{"formula": "Al3CuRh2Pt2", "sg": "Pmmm, #47", "case": "3 + 3 superlattice", "xc": "r²SCAN", "avg. distance from Pt to its 8 NNs [Å]": 2.627}